Calculated properties

formula	symmetry	method	remark	energy of mixing from In4NP3 and Al4NP3 in the Cm structure [meV/atom]
Al3InNP3	Cm	vdW-DF-cx	doubtful: it includes the strain energy of another functional's geometry	-27.03
In3AlNP3	Cm	HSE06	doubtful: it includes the strain energy of another functional's geometry	-35.70